Formula; Symmetry; System; Method; Remark; Result; lab value
IrPt3Si8; Pm-3m; -; DFT-HSE06; -; density of electronic states g(E) within roughly 0.4 eV on either side of the Fermi level 0.112 states/eV per atom; -
NiGa2Se4; I-4; -; PBEsol+SOC; -; net magnetic moment μ 0.2 Bohr magnetons per atom; -
RuZn2; P4/mmm; -; DFT-PBEsol; -; V/N 17 Å^3/atom; -
CsRb2MgCl5; Immm; -; DFT-r2SCAN; -; enthalpy of formation -2.3 eV per atom; -
NbMo4Si; Amm2; +2% uniaxial strain parallel to [001]; DFT-r2SCAN; -; "longest Si–X distance (X = first-shell neighbor) 3.215 Å; avg. transverse strain εT -0.658 %"; -
ordered Mg0.75Cd0.25O; C2/m; -; DFT-r2SCAN; -; V/N 10 Å^3/atom; -
In3Ga2As2Bi3; R3m; -; PET-MAD-S 1.6+D3(BJ) (machine-learned potential); without LO-TO splitting; highest optical phonon frequency at Γ 241 1/cm; -
BeCa3O4; I-42m; -; AFQMC; -; E_coh 5.338 eV per atom; -
PtSb2; Fm-3m; -; rMS-RPBEl; -; computed Eg 0.0 eV; PtSb2 (pyrite, Pa-3): band gap 0.11 eV
HfTi2SnC4; P3m1; -; DFT (LDA); doubtful: it includes the strain energy of another functional's geometry; enthalpy of formation 0.1 eV per atom; -
LiCdBi; F-43m; -; DFT-r2SCAN; -; V/N 27 Å^3/atom; -
Pd5Pt; Cmmm; -; SevenNet-0 (machine-learned potential); -; V/N 15 Å^3/atom; -
CdHg2Zn2Se5; I-4m2; -; DFT-HSE06; -; computed minimum direct energy gap 0.927 eV; -
CaAlIn5; P4/mmm; -; PET-MAD-S 1.6 (machine-learned potential); -; V/N 26 Å^3/atom; -
Zr6CSb; R-3; fixed Ti6CSb cell; DFT-PBEsol; -; density of electronic states g(E) within roughly 0.2 eV on either side of the Fermi level 0.773 states/eV per atom; -
V2AlC MAX phase; -; -1% (11-20) biaxial strain; DFT-r2SCAN; -; "density of electronic states g(E) within roughly 0.2 eV on either side of the Fermi level 0.533 states/eV per atom; energy difference ΔE with respect to the unstrained lattice 3.054 meV per atom; average in-plane normal stress (+ tensile, − compressive) -4.180 GPa"; -
Ta2PdSi2; Immm; -; mBEEF; -; V/N 15 Å^3/atom; -
Mo2IrSi3; P4/mmm; -; rev-vdW-DF2; -; V/N 14 Å^3/atom; -
Zr2TiS5Se; Cm; -; r2SCAN+rVV10; -; ⟨dNN⟩ (Zr site, 6-fold coordination) 2.566 Å; -
Ta2AgBr12; P-1; -; HSE12; -; computed Eg 0.0 eV; -
TiN; -; +1.2% (111) biaxial strain; DFT-r2SCAN; -; "phonon-limited basal-plane resistivity at 300 K 18.54 micro-ohm cm; e-ph resistivity at 300 K (I ∥ c) 17.73 micro-ohm cm; λ 0.795; electronic mean free path at T = 300 K 3.464 nm"; "unstrained TiN (Fm-3m): resistivity 25 μΩ cm (bulk); unstrained TiN (rock-salt, Fm-3m): resistivity 25 μΩ cm"
AgCuGa2Se4; I-42m; on the lattice of AgCuAl2Se4; DFT-HSE06; -; computed minimum direct energy gap 0.903 eV; -
WCu3; Pm-3m; fixed WRu3 cell; HSE03; -; "density of electronic states g(E) within roughly 0.2 eV on either side of the Fermi level 0.621 states/eV per atom; spin polarization near the Fermi level -60.92 %; largest on-site spin moment 1.392 μ_B"; -
Ti2TaCd; Fm-3m; -; PBEsol+DMFT; -; "largest local d moment surviving at long times in the paramagnet 0.137 μ_B; largest instantaneous d-electron local moment 1.666 μ_B; quasiparticle mass renormalisation 1.112"; -
ScGeIO6; P312; -; HISS; -; softest optical mode frequency at q = 0 (negative if unstable) -93.11 1/cm; -
HgCu2SiS2Se2; Fmm2; -; PET-OMAD-S (machine-learned potential); without LO-TO splitting; highest optical phonon frequency at Γ 458 1/cm; -
LiCuIn2Te4; I-42m; -; PET-OMat-S (machine-learned potential); -; enthalpy of formation -0.5 eV per atom; -
BaCu2Te2; I4/mmm; -; DFT (LDA); -; V/N 24 Å^3/atom; -
MgSc3O; Pm-3m; [110]–[001] shear strain: +3%; optB88-vdW; -; "density of electronic states g(E) within roughly 0.2 eV on either side of the Fermi level 0.558 states/eV per atom; energy difference ΔE with respect to the unstrained lattice 3.639 meV per atom; shear stress 2.103 GPa"; -
ordered Rb0.5Li0.5Br; Immm; -; DFT-HSE06; -; computed Eg 5.4 eV; -
RuNiRh; I4mm; -; DFT-PBEsol; -; "density of electronic states g(E) within roughly 0.2 eV on either side of the Fermi level 1.358 states/eV per atom; average band velocity magnitude at EF 3.432 10⁵ m/s; G_VRH 148.9 GPa; Young's modulus (Voigt–Reuss–Hill average) 379.5 GPa; elastic stiffness coefficient c11 501.2 GPa; elastic stiffness coefficient c12 147.0 GPa"; -
Sr6Bi3I2Br; C2/m; -; DFT-r2SCAN; -; V/N 40 Å^3/atom; -